DFT results

According to PBEsol, a (10-10)-oriented surface of w-BN (8.8 Å film) has an electron affinity of 2.55 eV. Measurements on BN (cubic, F-43m) find an electron affinity of -0.3 eV.
At the RPBE level, a (1 1 0)-oriented surface of zinc-blende AlAs (16.2 Å film) shows an electron affinity of 4.04 eV. Experiment gives AlAs (zincblende, F-43m) an electron affinity of 3.5 eV (298 K).
At the optB88-vdW level, the (10-10) surface of wurtzite SiGe (space group P63mc) (6.8 Å film, hydrogen-capped) shows an electron affinity of 3.63 eV.
At the r2SCAN+D4 level, a two-dimensional (2D) nanosheet of rhombohedral ordered AlSe0.5S0.5 (space group R3m, #160) (4 layers) shows an electron affinity of 4.09 eV.
At the r2SCAN level, a (0 0 1)-oriented surface of rock-salt MgO (4.2 Å film) shows an electron affinity of 1.47 eV. Experimentally, MgO (Fm-3m) has an electron affinity of 1 eV.
At the PBEsol level, the (100) surface of ZrTiO4 (space group C2/m) (5.1 Å film) shows an electron affinity of 3.62 eV.
According to r2SCAN, a (11-20)-oriented surface of trigonal ordered Cd0.5Hg0.5Se (space group P3m1, #156) (6.6 Å film) has an electron affinity of 4.33 eV.
According to optB88-vdW, a sheet of 1T-HfS2 (space group P-3m1) (1 layer) has an electron affinity of 5.32 eV.